Computed values

compound & symmetry & method & largest lasting moment of a d shell in the paramagnet [μB] & largest instantaneous moment of a d shell [μB] \\
\hline
AgInMnS$_3$ & P1, triclinic & PBEsol+DMFT & 4.710 & 4.741 \\